According to HSE06 on r²SCAN geometries, an O atom (bonded to 3 In and 1 Ga; to 2 In and 1 Ga without the defect; 3.36 Å from the defect) at an O vacancy (charge 0; the missing O was bonded to 3 In; nearest metals In at 1.9 Å, In at 2.1 Å, In at 2.4 Å, Ga at 3.3 Å and Ga at 3.6 Å) in low-density amorphous InGaZnO4 (4.75 g/cm³) (remark: such values missed their lab check; a learned potential made the glass) has a ¹⁷O C_Q of 3.79 MHz.